formula, case, theory, separation of the zinc and fluorine atoms between which the reaction forms a bond [Å], Mayer bond order (MBO) of the Zn–F bond created during the reaction
SiF(CH2CH3)3···Zn(C2H5)F product complex formed by gas-phase ligand exchange between SiF2(CH2CH3)2 and Zn(C2H5)2, spin-zero state, ωB97X-D3(BJ), 1.79, 0.71